r²SCAN gives cubic I6NbRb2 [Fm-3m] a K0 of 12 GPa. PET-OMat-S (machine-learned potential) gives orthorhombic Al6Ru5 [Immm] a K0 of 167 GPa.